DFT results

When the (100) surface of Ni4B3 [Pnma] (no spin) is calculated with GGA-PBEsol, the surface formation energy is 2.7 J m⁻².

When the (001) surface of Hf2TaNbC4 [Imma] is calculated with r²SCAN, the surface formation energy is 1.8 J m⁻².

We ran LDA on the (112̄2) surface of hexagonal Ni₂GeAs [No. 187] (without spin polarization) (remark: perhaps lowered by a distortion) and found that its surface formation energy is 1.4 J m⁻².

We ran GGA-PBEsol on the (100) surface of tetragonal HfZr₂Ge [No. 86] and found that its surface formation energy is 2.0 J m⁻².

We ran r²SCAN on the (231) surface of tetragonal Zr₃As [No. 86] and found that its surface formation energy is 1.8 J m⁻².

We ran r²SCAN on the (331) surface of cubic ScZrRu₂ [No. 225] and found that its surface formation energy is 2.5 J m⁻².

We ran r²SCAN+rVV10 on the (110) surface of Mg2MnN2 [Ibca] and found that its surface formation energy is 1.7 J m⁻².

We ran r²SCAN on the (111) surface of monoclinic PdIn₁₆Ge₇S₃₂ [No. 12] (remark: perhaps lowered by a distortion) and found that its surface formation energy is 0.2 J m⁻².

When the (111) surface of tetragonal MgNbAl₂ [No. 123] is calculated with GGA-PBEsol, the surface formation energy is 1.2 J m⁻².

We ran r²SCAN on the (102) surface of orthorhombic MnAl [No. 51] and found that its surface formation energy is 1.7 J m⁻².

We ran r²SCAN on the (115) surface of orthorhombic NaBaCuSe₂ [No. 70] and found that its surface formation energy is 0.3 J m⁻².

When the (112̄0) surface of rhombohedral Sc₃Pd₂Pt₆Sn₄ [No. 166] is calculated with r²SCAN, the surface formation energy is 0.9 J m⁻².

When the (100) surface of tetragonal Li₄SrMg₄ [No. 139] is calculated with r²SCAN, the surface formation energy is 0.5 J m⁻².

When the (0001) surface of rhombohedral BO [No. 166] is calculated with r²SCAN+rVV10, the surface formation energy is 0.1 J m⁻².

We ran r²SCAN on the (221) surface of B2 MgAu and found that its surface formation energy is 1.0 J m⁻².

When the (100) surface of orthorhombic Y₂Ti₃O₇S₂ [No. 36] is calculated with r²SCAN, the surface formation energy is 0.3 J m⁻².

When the (0001) surface of hexagonal SmPt₄B [No. 191] is calculated with r²SCAN, the surface formation energy is 1.6 J m⁻².

We ran r²SCAN+rVV10 on the (111) surface of cubic RbNa₂BiTe₃ [No. 198] and found that its surface formation energy is 0.3 J m⁻².

We ran GGA-PBEsol on the (102) surface of orthorhombic Sc₆Ta₅Re₃N₁₆ [No. 38] and found that its surface formation energy is 2.6 J m⁻².

When the (114) surface of tetragonal Fe₂Co₄Pt₉Al [No. 123] is calculated with r²SCAN, the surface formation energy is 1.9 J m⁻².

We ran r²SCAN+U+rVV10 on the (110) surface of cubic perovskite LaCuO₃ (remark: may be polar) and found that its surface formation energy is 2.1 J m⁻².

We ran r²SCAN+rVV10 on the (211) surface of cubic Rb₂Se and found that its surface formation energy is 0.3 J m⁻².

We ran r²SCAN on the (10-12) surface of TaNbC2 [P63/mmc] and found that its surface formation energy is 2.6 J m⁻².

When the (010) surface of orthorhombic Hf₃GaSi₂ [No. 63] is calculated with r²SCAN, the surface formation energy is 1.8 J m⁻².